Q: What does r2SCAN meta-GGA give for PdRu5Sc6 in Immm, no. 71?
A: The absorption cross section per particle volume (C_abs/V) for a small sphere immersed in water, 400 to 700 nm is 15 μm²/μm³ and the absorption cross section per particle volume (C_abs/V) for a small sphere immersed in water, 700 to 1350 nm is 8.7 μm²/μm³.

Task: estimate the r2SCAN+rVV10 result for Br5CuPr4 in C2/m, no. 12.
Answer: absorption cross section per particle volume (C_abs/V) for a small sphere immersed in water, 400 to 700 nm 13 μm²/μm³ and absorption cross section per particle volume (C_abs/V) for a small sphere immersed in water, 700 to 1350 nm 16 μm²/μm³

Q: What does r2SCAN meta-GGA give for Mg3Sr2 in Cmce, no. 64?
A: The absorption cross section per particle volume (C_abs/V) for a small sphere immersed in water, 400 to 700 nm is 43 μm²/μm³ and the absorption cross section per particle volume (C_abs/V) for a small sphere immersed in water, 700 to 1350 nm is 3.9 μm²/μm³.

Q: What does r2SCAN+rVV10 give for PSe2Sn6Te3 in C2/m, no. 12?
A: The absorption cross section per particle volume (C_abs/V) for a small sphere immersed in water, 400 to 700 nm is 8.6 μm²/μm³ and the absorption cross section per particle volume (C_abs/V) for a small sphere immersed in water, 700 to 1350 nm is 1.5 μm²/μm³.